First-principles data

crystal, method, remark, electron barrier [eV], hole barrier [eV]
Fm-3m TiN(100) on F-43m CuI(100), r²SCAN+rVV10 with HSE06 band edges, this method failed a lab check: a barrier's change between two metals on one substrate, 0.952, 1.60